Simulation summary

When Y_Sc[0] (site 2 of 4) in Al₂Sc₄YN₇ (space group Cm, #8) (cell size N_atoms = 42) is calculated with RPBE, the computed largest gap near EF is 0.434 eV and the computed HOMO-LUMO gap is 0.434 eV.

We ran r2SCAN on Al_Ge (site 3 of 3) in Ge₃Si₅ (space group Cm, #8) (8.33% Al-doped) and found that its computed largest gap near EF is 0.765 eV and its computed HOMO-LUMO gap is 0.000 eV.

When Ge₃Si₃N₈ (space group Pm, #6) is calculated with HSE03, the computed largest gap near EF is 4.319 eV and the computed HOMO-LUMO gap is 4.319 eV.

When MoWSTe₃ (space group P3m1, #156) is calculated with rVV10, the computed largest gap near EF is 0.337 eV and the computed HOMO-LUMO gap is 0.337 eV.